Calculated properties

r²SCAN predicts that an O atom (bonded to 2 In and 1 Ga; 2.31 Å from the defect) at interstitial H (charge -1; as a hydroxyl; nearest metals Ga at 2.3 Å, Ga at 2.8 Å, In at 3.3 Å, In at 3.3 Å and In at 3.6 Å) in amorphous InGaZnO4 (cooled at 270 K/ps) (remark: such values missed their lab check; a learned potential made the glass; metals trap two of the electrons, and in HSE06 such forms are almost never as stable as charge +1; the sign means little, as η is near 1) has a quadrupole coupling C_Q of ¹⁷O of -4.37 MHz and a field-gradient asymmetry η of 0.98.